Simulation summary

A neutral Sn self-interstitial (Sn_i) in S8 Sn1 Ti2 Zr1 in P2/m (24-atom supercell, elemental reference states) was studied in HSE06+D3(BJ) (remark: doubtful: it includes the strain energy of another functional's geometry), where its formation energy E_f equals 0.42 eV.

Within PBEsol, a neutral In-on-Zn antisite defect (InZn) (5-fold site) in Ag1 Ba2 In4 Zn3 in P-4m2 (30-atom supercell, elemental reference states) is found to have a formation energy E_f of -0.26 eV.

Within PBEsol, neutral interstitial Li (Li_i) in Hf1 Mg1 N8 Sc6 in C2/m (48-atom supercell, elemental reference states) is found to have a formation energy E_f of 2.02 eV.

Within PBEsol, a neutral Pb vacancy (site 4 of 7) in Pb7S5SeTe in Cm (42-atom cell, from the pure elements) (remark: doubtful: it relaxed to a cell whose proportions differ from the given one's by over 8%) is found to have a formation energy E_f of 2.15 eV.

A neutral missing As atom (VAs) (site 4 of 4) in As4 Ga6 P1 Sb1 in Cm (36-atom supercell, elemental reference states) was studied in PET-OMat-S (machine-learned potential), where its formation energy E_f equals 2.68 eV.

Within HSE06, a neutral As-on-Sb antisite defect (AsSb) (site 1 of 3) in As5 Ga3 In5 Sb3 in Cm (48-atom supercell, elemental reference states) is found to have a formation energy E_f of -0.59 eV.

Within PBEsol, a neutral Zr-on-vanadium antisite defect (Zr_V) in Ni3 V1 Zr2 in R-3m (24-atom supercell, elemental reference states) is found to have a formation energy E_f of 0.48 eV.

A neutral missing Pt atom (Va_Pt) (next to 4 Ni, 4 Pt and 4 V) in Ni1 Pt4 V3 in Pmmm (32-atom supercell, elemental reference states) was studied in PBEsol, where its formation energy E_f equals 2.83 eV.

Within HSE06, a neutral Mg-on-In antisite in Mg3ZnIn2 in P4/mmm (24-atom cell, from the pure elements) (remark: doubtful: it includes the strain energy of another functional's geometry) is found to have a formation energy E_f of 0.09 eV.

Within PBEsol, a neutral missing Pd atom (VPd) (14-fold site) in Bi3 Pd4 in I4/mmm (35-atom supercell, Pd-rich conditions) is found to have a formation energy E_f of 0.43 eV.

Within PBEsol, a neutral Ni-on-Se antisite defect (NiSe) (next to 2 Ni and 2 Pd) in Ni1 Pd2 Se4 in Imma (28-atom supercell, elemental reference states) is found to have a formation energy E_f of 2.34 eV.

A neutral missing Ti atom (VTi) (site 4 of 4) in Al2 Ru3 Ta1 Ti4 in P4mm (40-atom supercell, elemental reference states) was studied in PET-OMAD-S (machine-learned potential), where its formation energy E_f equals 1.38 eV.

A neutral Si vacancy (site 9 of 11) in Ge3Si11C2 in P1 (32-atom cell, from the pure elements) was studied in LDA (remark: doubtful: it includes the strain energy of another functional's geometry), where its formation energy E_f equals 1.91 eV.

A neutral missing O atom (VO) (site 3 of 6) in Cd3 Mg1 O6 Zn2 in Pm (24-atom supercell, elemental reference states) was studied in vdW-DF2 (remark: doubtful: it includes the strain energy of another functional's geometry), where its formation energy E_f equals 2.52 eV.

Within r²SCAN, neutral interstitial F (F_i) in zinc cyanamide in R-3m (32-atom supercell, elemental reference states) (remark: doubtful) is found to have a formation energy E_f of 0.55 eV.

A neutral Y vacancy in Y2Ni3Cu in P63/mmc (36-atom cell, from the pure elements) was studied in r2SCAN+rVV10 (remark: doubtful: it includes the strain energy of another functional's geometry), where its formation energy E_f equals 0.56 eV.

Within r²SCAN, a neutral missing Ru atom (VRu) (8-fold site) in Ga1 Ru3 Sc4 in R-3m (32-atom supercell, elemental reference states) is found to have a formation energy E_f of 1.66 eV.

Within HSE06, a neutral V vacancy (site 2 of 7) in V13Pd3 in Amm2 (32-atom cell, V-rich) (remark: doubtful: it includes the strain energy of another functional's geometry) is found to have a formation energy E_f of 2.30 eV.

A neutral As-on-Se antisite defect (AsSe) in As3 La4 Se1 in P2/c (32-atom supercell, elemental reference states) was studied in r²SCAN, where its formation energy E_f equals 1.08 eV.

Within r²SCAN, a neutral Se-on-Te antisite defect (SeTe) (next to 1 Cd and 3 Hg) in Cd2 Hg4 Se3 Te3 in Cm (36-atom supercell, elemental reference states) is found to have a formation energy E_f of -0.18 eV.

A neutral missing Ta atom (VTa) (site 1 of 2) in Se2 Ta2 Te4 W1 in P3m1 (36-atom supercell, elemental reference states) was studied in rVV10, where its formation energy E_f equals 1.23 eV.

A neutral Ni-on-Pd antisite (next to 2 Co, 4 Fe, 4 Ni and 2 Pd) in Fe3CoPd2Ni6 in Pm (24-atom cell, from the pure elements) was studied in r2SCAN+rVV10 (remark: doubtful: it includes the strain energy of another functional's geometry), where its formation energy E_f equals -0.02 eV.

Within PBEsol, a neutral Pd vacancy in Pd2Au2AgCu2 in C2/m (28-atom cell, from the pure elements) is found to have a formation energy E_f of 1.24 eV.

A neutral missing Fe atom (VFe) (next to 4 Co and 4 Fe) in Co1 Fe3 Mn1 in I4mm (25-atom supercell, elemental reference states) was studied in PBEsol, where its formation energy E_f equals 2.13 eV.

Within LDA, a neutral Rb-on-Cs antisite defect (RbCs) in Cs1 La2 O4 Rb1 in P-6m2 (32-atom supercell, elemental reference states) (remark: doubtful: it includes the strain energy of another functional's geometry) is found to have a formation energy E_f of 0.01 eV.

A neutral missing Sn atom (VSn) in Ge3 Sn1 Te4 in Pm (32-atom supercell, elemental reference states) was studied in LDA (remark: doubtful: it includes the strain energy of another functional's geometry), where its formation energy E_f equals 1.27 eV.

Within PBEsol, a neutral Cr self-interstitial (Cr_i) in Cl4 Cr1 Li2 in C2/c (28-atom supercell, elemental reference states) (remark: not the ground state) is found to have a formation energy E_f of 2.92 eV.

Within HSE06, a neutral missing Ni atom (VNi) (next to 4 Al, 4 Cu and 4 Ni) in Al2 Cu1 Ni3 in Cmmm (36-atom supercell, elemental reference states) (remark: doubtful: it includes the strain energy of another functional's geometry) is found to have a formation energy E_f of 1.29 eV.

Within SevenNet-l3i5 (machine-learned potential), a neutral Cd-on-Th antisite defect (CdTh) in As1 Cd1 N1 Th1 in R-3m (32-atom supercell, elemental reference states) is found to have a formation energy E_f of 5.72 eV.

A neutral N interstitial in Hf4IrZn3 in Pmmm (32-atom cell, from the pure elements) was studied in HSE06 (remark: doubtful: it includes the strain energy of another functional's geometry), where its formation energy E_f equals -1.67 eV.

Within r²SCAN, a neutral Li-on-Ir antisite in LiIrF6 in R-3 (32-atom cell, from the pure elements) (remark: doubtful) is found to have a formation energy E_f of 5.44 eV.

Neutral interstitial H (H_i) in Al7 Ba3 Mg2 in C2/m (36-atom supercell, elemental reference states) was studied in MACE-MPA-0 (machine-learned potential), where its formation energy E_f equals -0.13 eV.